Calculated properties

Compound  Case  Theory  Remark  Result
cation-codoped polar orthorhombic HfO$_{2}$ containing Gd (6.25% of cation sites) and Nb (6.25% of cation sites)  stress-free, one quasi-random Hf28Gd2Nb2O64 cell, uniform polarization reversal with oxygen crossing the cation planes, through Pbcm  HSE06 on r²SCAN+rVV10 geometries  not checked against measurements  barrier height for polarization switching 182.2 meV per formula unit
free-standing (110)-oriented film of polar orthorhombic HfO$_{2}$ (Pmn21, 5 cation layers thick)  indexed on a 3.4 × 5.1 × 3.8 Å cell, with 2 H2O taken up on each face per 47 Å² cell  one-shot HSE06 on r²SCAN+rVV10 orbitals and geometries  the same calculation in r2SCAN+rVV10 missed its lab check  surface energy per unit area (mean of both faces, relative to the crystal and free H2O at 0 K) 0.37 J/m²; mean H$_{2}$O uptake energy per molecule, relative to the adsorbate-free film (negative if downhill) -1.337 eV
low-density amorphous InGaZnO$_{4}$ (5.53 g/cm³)  O atom (bonded to 1 In, 2 Ga and 1 Zn; 3.22 Å from the defect) at interstitial H (charge +1; as a hydroxyl; nearest metals In at 2.6 Å, In at 2.6 Å, Zn at 2.8 Å, Ga at 3.0 Å and Ga at 3.0 Å)  r2SCAN  not checked against measurements; a learned potential made the glass; without the cell's charged background, about 0.2 eV higher per unit of positive charge; with the core hole its sign may differ  O 1s binding energy shift without final-state effects, relative to the O average in the defect-free film 0.01 eV; change in the atom's initial-state O 1s binding energy on introducing the defect 0.07 eV
Mo(NH$_{2}$)Br$_{4}$(ad) → Mo(HBr)(NH)Br$_{3}$(ad) step on the Mo/N termination of β-Mo$_{2}$N(001)  -  optB88-vdW//rev-vdW-DF2  the same calculation in rev-vdW-DF2 missed its lab check  activation energy from the adsorbed reactant 1.74 eV